{"formula": "low-density amorphous InGaZnO₄ (5.24 g/cm³) with one O atom replaced by F", "case": "at an O site originally bonded to Ga at 1.84 Å, Ga at 1.84 Å, Zn at 2.04 Å", "xc": "HISS", "remark": "a learned potential made the glass; not checked against measurements; one site in one model; the ion has left its site, so it's more like an interstitial near a neutral vacancy", "transition level ε(+/-) measured down from the CBM [eV]": -0.17}
{"formula": "self-trapped hole center in the peroxide configuration (q = +2) in amorphous In-Ga-Zn oxide (3:1:2 cation ratio)", "case": "on atoms within a few Å of an O site at the top of the valence band, originally bonded to Zn at 1.93 Å, Zn at 1.95 Å, Zn at 2.12 Å, In at 2.22 Å", "xc": "HISS", "remark": "a learned potential made the glass; not checked against measurements, and a related check on crystals missed; one site in one model", "transition level ε(2+/0) measured down from the CBM [eV]": 1.81, "transition level ε(2+/0) measured from the VBM [eV]": 1.28}
{"formula": "interstitial O in amorphous In-Ga-Zn oxide (In:Ga:Zn = 3:2:1)", "case": "at a site where it rests at charge 0 as a peroxide ion, with O bonded to In at 2.35 Å, In at 2.38 Å, In at 2.44 Å, and O bonded to In at 2.13 Å, In at 2.17 Å, In at 2.43 Å", "xc": "r2SCAN meta-GGA", "remark": "a learned potential made the glass; not checked against measurements, and a related check on crystals missed; a single hole may be bound too weakly; one site in one model", "transition level ε(0/-) measured down from the CBM [eV]": 0.83, "transition level ε(-/2-) measured down from the CBM [eV]": 0.79, "transition level ε(0/-) measured from the VBM [eV]": 0.50, "transition level ε(-/2-) measured from the VBM [eV]": 0.55}
{"formula": "interstitial O in amorphous In-Ga-Zn oxide (In:Ga:Zn = 5:1:6)", "case": "at a site where it rests at charge 0 as a peroxide ion, with O bonded to In at 2.17 Å, Zn at 2.21 Å, In at 2.55 Å, and O bonded to In at 2.13 Å, In at 2.38 Å, In at 2.41 Å", "xc": "HISS", "remark": "a learned potential made the glass; not checked against measurements, and a related check on crystals missed; one site in one model", "transition level ε(0/2-) measured down from the CBM [eV]": 0.88, "transition level ε(0/2-) measured from the VBM [eV]": 2.06}
{"formula": "N_O defect in a-In-Zn-O (In/Zn = 1/5)", "case": "at an O site originally bonded to Zn at 1.93 Å, Zn at 1.99 Å, Zn at 2.04 Å, Zn at 2.07 Å", "xc": "HISS", "remark": "a learned potential made the glass; not checked against measurements, and a related check on crystals missed; one site in one model", "transition level ε(+/-) measured down from the CBM [eV]": 0.54, "transition level ε(+/-) measured from the VBM [eV]": 2.27}
{"formula": "(O₂)_i in a-InZnO (In:Zn = 1:1)", "case": "at a site beside a void where it rests at charge 0 as a triplet O2 molecule, with O bonded to Zn at 2.39 Å, and O bonded to Zn at 2.46 Å", "xc": "DD-PBE0", "remark": "a learned potential made the glass; not checked against measurements, and a related check on crystals missed; one site in one model; includes a lasting rearrangement of the glass", "transition level ε(0/2-) measured down from the CBM [eV]": 0.75, "transition level ε(-/2-) measured down from the CBM [eV]": 0.56}
{"formula": "interstitial O in non-crystalline Ga-Zn oxide of metal ratio Ga:Zn = 1:1", "case": "at a site where it rests at charge 0 as a peroxide ion, with O bonded to Ga at 1.91 Å, Zn at 2.00 Å, and O bonded to Ga at 1.89 Å, Zn at 2.32 Å", "xc": "HSE06 hybrid DFT", "remark": "a learned potential made the glass; not checked against measurements, and a related check on crystals missed; the RPA puts such levels lower in energy; one site in one model", "transition level ε(0/2-) measured down from the CBM [eV]": 1.48}
{"formula": "interstitial O₂ molecule in Ga₂O₃ (amorphous)", "case": "at a site beside a void where it rests at charge 0 as a triplet O2 molecule, with O bonded to no metal, and O bonded to no metal", "xc": "r2SCAN meta-GGA", "remark": "a learned potential made the glass; not checked against measurements, and a related check on crystals missed; one site in one model", "transition level ε(0/2-) measured down from the CBM [eV]": 0.69, "transition level ε(0/-) measured down from the CBM [eV]": 0.66, "transition level ε(-/2-) measured down from the CBM [eV]": 0.73}
{"formula": "Cl_O defect in a-In-Ga-O (In/Ga = 1/5)", "case": "at an O site originally bonded to Ga at 1.87 Å, Ga at 1.89 Å, In at 2.13 Å", "xc": "r2SCAN meta-GGA", "remark": "a learned potential made the glass; not checked against measurements; one site in one model; includes a lasting rearrangement of the glass", "transition level ε(+/-) measured down from the CBM [eV]": -0.56}
{"formula": "oxygen vacancy in amorphous In–Ga–O (In:Ga = 1:1)", "case": "180-atom sample no. 1", "xc": "HSE06 hybrid DFT", "remark": "a learned potential made the glass; not checked against measurements; the RPA puts such levels lower in energy; corrected for the glass's own relaxation", "(+2/0) charge transition level below the conduction band minimum, between the most stable site of each charge state [eV]": -0.35}
{"formula": "amorphous indium gallium zinc oxide (In:Ga:Zn = 1:2:1 in atomic ratio) with interstitial oxygen", "case": "at a site where it rests at charge 0 as a peroxide ion, with O bonded to In at 2.14 Å, In at 2.20 Å, and O bonded to Zn at 2.01 Å, Zn at 2.21 Å, In at 2.25 Å", "xc": "HISS", "remark": "a learned potential made the glass; not checked against measurements, and a related check on crystals missed; a single hole may be bound too weakly; one site in one model", "transition level ε(0/-) measured down from the CBM [eV]": 0.40, "transition level ε(-/2-) measured down from the CBM [eV]": 1.96, "transition level ε(0/-) measured from the VBM [eV]": 3.34, "transition level ε(-/2-) measured from the VBM [eV]": 1.78}
{"formula": "nitrogen-on-oxygen substitutional defect in amorphous indium-gallium-zinc oxide (In:Ga:Zn molar ratio of 4:2:3)", "case": "at an O site originally bonded to In at 2.05 Å, In at 2.10 Å, In at 2.11 Å", "xc": "HSE06 (relaxed in HSE06)", "remark": "a learned potential made the glass; not checked against measurements, and a related check on crystals missed; one site in one model", "transition level ε(+/0) measured down from the CBM [eV]": 1.11, "transition level ε(0/-) measured down from the CBM [eV]": 0.18, "transition level ε(+/-) measured from the VBM [eV]": 1.74, "transition level ε(+/0) measured from the VBM [eV]": 1.27, "transition level ε(0/-) measured from the VBM [eV]": 2.21}
{"formula": "an O vacancy in amorphous In-Ga-Zn oxide (In:Ga:Zn = 4:1:1)", "case": "174-atom sample no. 7", "xc": "HISS", "remark": "a learned potential made the glass; not checked against measurements; corrected for the glass's own relaxation", "(+2/0) charge transition level below the conduction band minimum, between the most stable site of each charge state [eV]": -0.17}
{"formula": "interstitial O in non-crystalline In-Ga oxide of metal ratio In:Ga = 2:1", "case": "at a site where it rests at charge 0 as a peroxide ion, with O bonded to Ga at 1.86 Å, In at 2.17 Å, and O bonded to In at 2.22 Å, In at 2.52 Å", "xc": "DD-PBE0", "remark": "a learned potential made the glass; not checked against measurements, and a related check on crystals missed; a single hole may be bound too weakly; one site in one model; includes a lasting rearrangement of the glass; a lower form of another sort isn't counted", "transition level ε(0/-) measured down from the CBM [eV]": 0.66, "transition level ε(-/2-) measured down from the CBM [eV]": 1.99, "transition level ε(0/-) measured from the VBM [eV]": 2.45, "transition level ε(-/2-) measured from the VBM [eV]": 1.12}
{"formula": "N on O's site in amorphous In-Ga-Zn oxide (In:Ga:Zn = 10:1:1)", "case": "mean over sites", "xc": "HSE06 hybrid DFT", "remark": "a learned potential made the glass; not checked against measurements, and a related check on crystals missed; a single hole may be bound too weakly", "transition level ε(+/0) measured down from the CBM [eV]": 0.41, "transition level ε(0/-) measured down from the CBM [eV]": 0.39, "transition level ε(+/0) measured from the VBM [eV]": 1.65, "transition level ε(0/-) measured from the VBM [eV]": 1.67}
{"formula": "oxygen vacancy in amorphous In–Zn–O (In:Zn = 1:2)", "case": "156-atom sample no. 4", "xc": "DD-PBE0", "remark": "a learned potential made the glass; not checked against measurements", "(+2/0) charge transition level below the conduction band minimum, between the most stable site of each charge state [eV]": -0.24}
{"formula": "chlorine-on-oxygen substitutional defect in amorphous indium-gallium-zinc oxide (In:Ga:Zn molar ratio of 2:1:2)", "case": "at an O site originally bonded to Ga at 1.94 Å, Zn at 1.98 Å, Zn at 1.99 Å, In at 2.22 Å", "xc": "HISS", "remark": "a learned potential made the glass; not checked against measurements; one site in one model; includes a lasting rearrangement of the glass", "transition level ε(+/-) measured down from the CBM [eV]": -0.64}
{"formula": "F_O defect in a-Ga-Zn-O (Ga/Zn = 5/1)", "case": "at an O site originally bonded to Ga at 1.80 Å, Ga at 1.83 Å, Zn at 2.03 Å", "xc": "DD-PBE0", "remark": "a learned potential made the glass; not checked against measurements; one site in one model; the ion has left its site, so it's more like an interstitial near a neutral vacancy", "transition level ε(+/-) measured down from the CBM [eV]": 0.45}
{"formula": "interstitial O₂ molecule in In₂O₃ (amorphous)", "case": "at a site beside a void where it rests at charge 0 as a triplet O2 molecule, with O bonded to no metal, and O bonded to no metal", "xc": "r2SCAN meta-GGA", "remark": "a learned potential made the glass; not checked against measurements, and a related check on crystals missed; one site in one model", "transition level ε(0/2-) measured down from the CBM [eV]": 0.33, "transition level ε(0/-) measured down from the CBM [eV]": 0.48, "transition level ε(-/2-) measured down from the CBM [eV]": 0.18}
{"formula": "substitutional Y on the N site (Y_N) in freestanding monolayer h-BN", "xc": "HSE06 hybrid DFT", "remark": "the electrons may not be bound; the same atoms are lower as another defect; the conduction band edge is a weakly bound state; such values missed their lab check", "transition level ε(0/-) measured down from the CBM [eV]": 1.08}
{"formula": "F on O's site in amorphous In-Ga-Zn oxide (In:Ga:Zn = 1:4:1)", "case": "at an O site originally bonded to Ga at 1.81 Å, Ga at 1.91 Å, In at 2.12 Å", "xc": "HSE06 hybrid DFT", "remark": "a learned potential made the glass; not checked against measurements; one site in one model", "transition level ε(+/-) measured down from the CBM [eV]": -0.82}
{"formula": "(O₂)_i in a-GaZnO (Ga:Zn = 2:1)", "case": "at a site beside a void where it rests at charge 0 as a triplet O2 molecule, with O bonded to no metal, and O bonded to no metal", "xc": "HSE06 (relaxed in HSE06)", "remark": "a learned potential made the glass; not checked against measurements, and a related check on crystals missed; one site in one model", "transition level ε(0/2-) measured down from the CBM [eV]": 0.68, "transition level ε(0/-) measured down from the CBM [eV]": 0.88, "transition level ε(-/2-) measured down from the CBM [eV]": 0.48}
{"formula": "interstitial O in non-crystalline In-Zn oxide of metal ratio In:Zn = 1:3", "case": "at a site where it rests at charge 0 as a peroxide ion, with O bonded to Zn at 1.99 Å, In at 2.20 Å, In at 2.52 Å, and O bonded to Zn at 1.95 Å, In at 2.14 Å", "xc": "HISS", "remark": "a learned potential made the glass; not checked against measurements, and a related check on crystals missed; a single hole may be bound too weakly; one site in one model", "transition level ε(0/-) measured down from the CBM [eV]": 0.52, "transition level ε(-/2-) measured down from the CBM [eV]": 1.07, "transition level ε(0/-) measured from the VBM [eV]": 2.52, "transition level ε(-/2-) measured from the VBM [eV]": 1.97}
{"formula": "nitrogen-on-oxygen substitutional defect in amorphous indium-gallium-zinc oxide (In:Ga:Zn molar ratio of 2:1:1)", "case": "at an O site originally bonded to Ga at 1.79 Å, Zn at 1.93 Å, In at 2.08 Å", "xc": "HSE06 hybrid DFT", "remark": "a learned potential made the glass; not checked against measurements, and a related check on crystals missed; a single hole may be bound too weakly; one site in one model", "transition level ε(+/0) measured down from the CBM [eV]": 0.56, "transition level ε(0/-) measured down from the CBM [eV]": 0.06, "transition level ε(+/0) measured from the VBM [eV]": 1.78, "transition level ε(0/-) measured from the VBM [eV]": 2.29}
{"formula": "an interstitial O2 molecule in amorphous In-Ga oxide (In:Ga = 1:2)", "case": "at a site beside a void where it rests at charge 0 as a triplet O2 molecule, with O bonded to Ga at 2.26 Å, and O bonded to no metal", "xc": "HISS", "remark": "a learned potential made the glass; not checked against measurements, and a related check on crystals missed; one site in one model", "transition level ε(0/2-) measured down from the CBM [eV]": 1.26, "transition level ε(0/-) measured down from the CBM [eV]": 1.69, "transition level ε(-/2-) measured down from the CBM [eV]": 0.83}
{"formula": "an O vacancy holding one H in amorphous In-Ga-Zn oxide (In:Ga:Zn = 1:1:2)", "case": "mean over 3 sites with 1 Ga + 2 Zn around the site", "xc": "HSE06 hybrid DFT", "remark": "a learned potential made the glass; not checked against measurements; the RPA puts such levels lower in energy; some of its traps are shallow in r2SCAN, and may ionise in a larger cell", "transition level ε(+/-) measured down from the CBM [eV]": -0.85, "E_C − ε(+1/-1) after any downhill hop in each charge state [eV]": -1.03}
{"formula": "interstitial O in amorphous In-Zn oxide (In:Zn = 5:1)", "case": "at a site where it rests at charge 0 as a peroxide ion, with O bonded to In at 2.11 Å, In at 2.27 Å, and O bonded to Zn at 2.15 Å, In at 2.23 Å, In at 2.23 Å", "xc": "HISS", "remark": "a learned potential made the glass; not checked against measurements, and a related check on crystals missed; one site in one model", "transition level ε(0/2-) measured down from the CBM [eV]": 0.69, "transition level ε(0/2-) measured from the VBM [eV]": 2.12}
{"formula": "interstitial O in amorphous In-Ga-Zn oxide (In:Ga:Zn = 1:1:4)", "case": "at a site where it rests at charge 0 as a peroxide ion, with O bonded to Zn at 2.00 Å, In at 2.23 Å, and O bonded to Zn at 1.97 Å, Zn at 1.98 Å", "xc": "HISS", "remark": "a learned potential made the glass; not checked against measurements, and a related check on crystals missed; a single hole may be bound too weakly; one site in one model; includes a lasting rearrangement of the glass; a lower form of another sort isn't counted", "transition level ε(0/-) measured down from the CBM [eV]": 1.23, "transition level ε(-/2-) measured down from the CBM [eV]": 1.78, "transition level ε(0/-) measured from the VBM [eV]": 2.07, "transition level ε(-/2-) measured from the VBM [eV]": 1.52}
{"formula": "interstitial O in amorphous Ga-Zn oxide (Ga:Zn = 1:5)", "case": "at a site where it rests at charge 0 as a peroxide ion, with O bonded to Zn at 2.01 Å, Zn at 2.05 Å, Zn at 2.08 Å, and O bonded to Zn at 2.00 Å, Zn at 2.14 Å", "xc": "HSE06 hybrid DFT", "remark": "a learned potential made the glass; not checked against measurements, and a related check on crystals missed; a single hole may be bound too weakly; one site in one model; a lower form of another sort isn't counted", "transition level ε(0/-) measured down from the CBM [eV]": 0.48, "transition level ε(0/-) measured from the VBM [eV]": 2.09}